Computed values

- reaction Mo(N(CH3)2)4* → Mo(N(CH3)2)3* + N(CH3)2* on Si-terminated tetragonal MoSi2(112) precovered with 6.1 Cl per nm², periodic surface cell of 1.65 square nanometres: RPBE//rev-vdW-DF2 (remark: the surface itself rearranges; the layer rearranges into a higher form than its reference, and a lower one may exist; the search may have missed a lower arrangement of the layer; may include a further rebuilding of the surface; the clean surface's value is doubtful; it binds differently on the clean surface) change in transition-state energy from the clean surface, with both energies relative to the gas 3.85 eV
- gas-phase reaction InMe2(dmp) + NH3 → InMe(NH2)(dmp) + CH4, dmp: 3-dimethylaminopropyl: CCSD(T)//PBE0-D3(BJ) (remark: not checked against measurements) heat of reaction at 298 K (ΔH, negative if exothermic) -41.0 kJ mol⁻¹
- gaseous RhMe(CO)2, name: dicarbonyl(methyl)rhodium: PBE0-D3(BJ)//ωB97X-D3(BJ) (remark: not checked against measurements) IP_vert 8.40 eV, adiabatic ionization energy (AIE) 7.88 eV, vertical first electron affinity 0.96 eV, electron affinity E(optimized neutral) − E(optimized anion) 1.36 eV, vertical photodetachment energy of the anion 1.79 eV
- a-In–Ga–Zn–O with cation ratio In:Ga:Zn = 4:2:3, H atom (of a hydroxyl; nearest O at 0.995 and 1.82 Å; its O has In at 2.23 Å (which has 5 O), In at 2.26 Å (6 O), In at 2.31 Å (5 O)) at interstitial H (charge +1; as a hydroxyl; nearest metals In at 2.6 Å, In at 2.6 Å, In at 2.7 Å, Ga at 2.8 Å and In at 3.0 Å): LAK on r2SCAN geometries (remark: such values missed their lab check, which had only other elements; a learned potential made the glass) ²H quadrupole coupling constant C_Q 0.206 MHz, EFG tensor asymmetry 0.06
- Sc2RuIn (space group P4/mmm), r2SCAN structure: HSE06 + Boltzmann transport with a constant mean free path (remark: not checked against measurements) three-axis average of the transverse orbital MR at a field-mean free path product of 100 T nm 1.1 %, three-axis average of the transverse orbital MR at a field-mean free path product of 1000 T nm 31 %, relative resistivity change from orbital motion in a longitudinal magnetic field, averaged over three axes at Bℓ = 100 T nm 0.27 %, relative resistivity change from orbital motion in a longitudinal magnetic field, averaged over three axes at Bℓ = 1000 T nm 3.1 %
- gas-phase reaction Hf(OMe)4(NH3) → Hf(OMe)4 + NH3: ωB97M(2)//PBE0-D3(BJ) (remark: not checked against measurements) ΔH$_{diss}$(298 K) of the bond 60.0 kJ mol⁻¹
- bilayer of MoSSe (S-Mo-Se from the bottom) in AbA BcB stacking, anion positions in capital letters, lowest atomic plane first: HSE06-D3(BJ) on r2SCAN+rVV10 geometries (remark: not checked against measurements) potential step ΔV (upper minus lower vacuum) 1442.0 mV
- Mo (space group Im$\bar{3}$m), under uniaxial tension along [111], all other stress components relaxed: DFT-PBEsol true stress at 15% tensile strain 25.9 GPa, true stress at 17.5% tensile strain 28.5 GPa, true stress at 20% tensile strain 30.7 GPa
- AlPd (110) surface (space group P2$_{1}$3), outer planes as cut: Pd/AlPd/Al/Al at depths of 0.0/0.7/1.4/1.8 Å: r2SCAN+rVV10//rev-vdW-DF2 (remark: not checked against measurements) vacuum work function 4.63 eV
- gas-phase reaction TiCpCl3 → TiCl3 + Cp: a collision-limit estimate on ωB97M(2)//PBE0-D3(BJ) (remark: not checked against measurements) upper limit of log10 k∞ (k∞ in s⁻¹) at 200 °C -15.5, upper limit of log10 k∞ (k∞ in s⁻¹) at 300 °C -9.2, upper limit of log10 k∞ (k∞ in s⁻¹) at 400 °C -4.8
- electron-induced heterolytic cleavage SOF$_{4}$ → SOF$_{3}$⁺ + F⁻ in the gas phase: PBE0-D3(BJ)//ωB97X-D3(BJ) (remark: not checked against measurements) thermochemical onset at 0 K 9.09 eV
- low-density non-crystalline InGaZnO$_{4}$ (mass density 5.53 g/cm³), O atom (bonded to 3 Ga; 2.17 Å from the defect) at an O vacancy (charge +2; the missing O was bonded to 1 In, 1 Ga and 1 Zn; nearest metals Ga at 2.0 Å, Zn at 2.1 Å, In at 2.3 Å, Ga at 2.6 Å and Ga at 3.3 Å): DFT (r2SCAN) (remark: not checked against measurements; a learned potential made the glass; includes a lasting rearrangement of the glass; without the cell's charged background, about 0.2 eV higher per unit of positive charge; with the core hole its sign may differ) initial-state ΔBE(O 1s) vs. the O mean in the defect-free film 1.06 eV, O 1s binding energy shift in the initial-state approximation, relative to the same atom without the defect 0.20 eV
- a-Si$_{3}$N$_{4}$ with 4.3 NH$_{2}$/nm² and 4.3 NH/nm², reaction [C3H4F3S]* + MoCl5 → Cl* + [C3H4F3S]MoCl4 at a full inhibitor layer of CF3C2H4SH (bound by CF3C2H4SH + NH2* → C3H4SF3* + NH3; 3.4 per nm²), 1.16 nm² periodic slab model: HSE06-D3(BJ)//r2SCAN+rVV10 (remark: not checked against measurements; its edge-sharing tetrahedra may be unusually reactive; one patch of a glass that a learned potential made; the separated products may be too high; the slab has a lower form) reaction energy from the separated reactants to the separated products -0.37 eV
- aqueous cleavage of the Si-N bond of Si(NH2)2F-NHSiH3 (a cluster model of silicon nitride) by water (helped by NH4⁺), microsolvated by 3 extra waters, 1 mol/L etchant, associative route: PBE0-D3(BJ)/SMD//B3LYP-D4 (remark: this method missed its lab check) ΔG(separated reactants → adduct IM3) at 25 °C -24.3 kJ mol⁻¹, ΔG(isolated reactants → H-transfer TS4) at 25 °C -19.9 kJ mol⁻¹, free energy ΔG of the fourth reaction intermediate referenced to infinitely separated reactants (adduct, 25 °C) -26.4 kJ mol⁻¹, Gibbs energy of the fifth transition state relative to the separated reactants (Si-O forms and H transfer, 25 °C) 6.4 kJ/mol, Gibbs free energy at 25 °C of adduct intermediate Int5 referenced to the infinitely separated reactants -35.4 kJ mol⁻¹, Gibbs energy of the sixth transition state relative to the separated reactants (2 H transfers, 25 °C) -18.0 kJ/mol
- O$_{2}$Zr (space group P4$_{2}$/nmc), tetragonal structure, in shear on (010) along [001], other stresses relaxed: DFT (r2SCAN) shear stress (true) at 1.4% applied shear strain 0.41 GPa, shear stress (true) at 2.4% applied shear strain 0.62 GPa, shear stress (true) at 3% applied shear strain 0.67 GPa, shear stress (true) at 3.5% applied shear strain 0.72 GPa, shear stress (true) at 4.4% applied shear strain 0.78 GPa, shear stress (true) at 5.2% applied shear strain 0.83 GPa
- a-In–Ga–Zn–O with cation ratio In:Ga:Zn = 1:2:1, O atom (bonded to 3 In and 1 Ga; to 2 In and 1 Ga without the defect; 2.74 Å from the defect) at an O vacancy holding one H (charge -1; as H on metal; the missing O was bonded to 2 In and 1 Ga; nearest metals Ga at 1.6 Å, In at 1.9 Å, In at 2.3 Å, In at 3.2 Å and Zn at 3.3 Å): HSE06 on r2SCAN geometries (remark: such values missed their lab check; a learned potential made the glass; metals trap two of the electrons, and in HSE06 such forms are almost never as stable as charge +1) C_Q (e²qQ/h) of ¹⁷O 2.55 MHz